{"compound": "hcp Co", "method": "r2SCAN+rVV10", "cohesive energy [eV per atom]": 4.97, "experiment": "cohesive energy = 4.44 eV per atom (sublimation energy)"}
{"compound": "oldhamite (CaS)", "system": "with r2SCAN cell and atomic positions", "method": "RPA", "cohesive energy [eV per atom]": 4.60, "experiment": "cohesive energy = 224.1 kcal/mol, or 4.859 eV per atom (experimental atomization energy per formula unit)"}